DFT results

According to HSE06 on r2SCAN geometries, an O atom (bonded to 3 In and 1 Zn at 1.99 to 2.40 Å) in low-density a-InGaZnO₄ (ρ = 5.24 g/cm³) (quenched structure 7, no defects) (remark: such values missed their lab check; a learned potential made the glass; the sign means little, as η is near 1) has a ¹⁷O C_Q of 3.53 MHz.